Within r2SCAN+rVV10, a film of CuBr(100) on cubic ZnS(100), fit 2 (remark: not checked against measurements) is found to have a valence offset (film less substrate) of 1.74 eV and a conduction offset (film less substrate) of -0.10 eV.
a film of SiC(110) [F-43m] on SrO(100) was studied in r2SCAN+rVV10 with HSE06 band edges, where its valence offset (film less substrate) equals 0.18 eV and its conduction offset (film less substrate) equals -2.37 eV.
a film of CdGeAs<sub>2</sub>(100) on InP(100), fit 2 was studied in r2SCAN+rVV10 (remark: not checked against measurements), where its valence offset (film less substrate) equals 0.44 eV and its conduction offset (film less substrate) equals -0.49 eV.
Within r2SCAN with HSE06 band edges, WRh3 on F-terminated diamond(001) (remark: this method failed its lab check) is found to have an electron barrier of 1.32 eV and a hole barrier of 3.98 eV.
an Au<sub>2</sub>Bi/GaN(000-1) Schottky junction was studied in r2SCAN, where its interface energy equals 1.07 J/m².
Cu(111)/MgF<sub>2</sub>(110) was studied in r2SCAN+rVV10 with HSE06 band edges (remark: this method failed a lab check: a barrier's change between two metals on one substrate), where its electron barrier equals 2.95 eV and its hole barrier equals 6.68 eV.
Within r2SCAN+rVV10 with HSE06 band edges, the corundum-structured In<sub>2</sub>O<sub>3</sub>(11−20)/Sb(0001) interface is found to have an electron barrier of -0.38 eV.
TiC(100) on a NdGaO<sub>3</sub>(001) substrate was studied in r2SCAN+rVV10, where its shortest distance across equals 1.46 Å and its interface dipole equals 0.50 eV.
Within r2SCAN+rVV10 with HSE06 band edges, a film of cubic ZnS(110) on Gd<sub>2</sub>O<sub>3</sub>(110) (remark: 4f levels left out) is found to have a valence offset (film less substrate) of 1.58 eV and a conduction offset (film less substrate) of -0.41 eV.
Within r2SCAN, crystalline HfWC<sub>2</sub>/a-Al<sub>2</sub>O<sub>3</sub>, with 7 interfacial O atoms per nm² (remark: a learned potential made the glass; this method failed its lab check) is found to have an effective work function of 4.519 eV.
Within r2SCAN+rVV10 with HSE06 band edges, a film of NdSF(001) on cubic CdSe(100) (remark: 4f levels left out) is found to have a valence offset (film less substrate) of -1.59 eV and a conduction offset (film less substrate) of -0.92 eV.
a film of ScVO<sub>4</sub>(101) on cubic ZnS(110) was studied in r2SCAN+rVV10 with HSE06 band edges, where its valence offset (film less substrate) equals -1.81 eV and its conduction offset (film less substrate) equals -1.07 eV.
Within r2SCAN, the 4H-SiC/a-Lu<sub>2</sub>O<sub>3</sub> interface (remark: a learned potential made the glass) is found to have an insulator density of 9.266 g/cm³ and an insulator's optical permittivity of 3.665.
Within r2SCAN, Re<sub>3</sub>Hf/a-ZrO<sub>2</sub> (remark: a learned potential made the glass) is found to have a work function of the parted electrode of 3.810 eV and a unrelaxed work of separation of 3.509 J/m².
Cu<sub>3</sub>Sn(001) on a Ni<sub>3</sub>Se<sub>2</sub>(10-11) substrate was studied in r2SCAN+rVV10, where its work of separation equals 1.18 J/m², its shortest distance across equals 2.47 Å and its contact potential equals 0.00 eV.
F-43m InSb(110) on P-4m2 CdZnTe2(100) [zincblende (110)], fit 3 was studied in r2SCAN+rVV10, where its work of separation equals 0.41 J/m², its shortest distance across equals 2.55 Å and its interface dipole equals -0.16 eV.